First-principles data

gaseous GaMe2(hmds), name: (bis(trimethylsilyl)amido)dimethylgallium by binary-encounter-Bethe (BEB) theory on G0W0 levels//ωB97X-D3(BJ) (remark: not checked against measurements) → total EI cross section (70 eV) 38.2 Å², total EI cross section (100 eV) 36.7 Å², total EI cross section (200 eV) 28.8 Å², total EI cross section (500 eV) 16.8 Å², total EI cross section (1000 eV) 10.2 Å²